Calculated properties

crystal	case	functional	mean d_Mo-Mo to the surface prior to the kick [Å]	mean d_Mo-H to the surface prior to the kick [Å]	Bader effective charge of the struck molybdenum atom before momentum transfer [e]	average Bader charge on the bonded H neighbours prior to recoil [e]	average Bader charge on the bonded Mo neighbours prior to recoil [e]
initially clean Mo(110) surface with H at a coverage of 14.3 × 10¹⁴ cm⁻²	recoil ejection of Mo from the surface, kick along the outward normal to the Mo atom, which has 10 Mo-Mo and 3 Mo-H bonds to the surface and lies 1.08 Å below the highest atom, 0.84 nm² cell at 0 K	r2SCAN	2.87	1.98	0.36	-0.41	0.24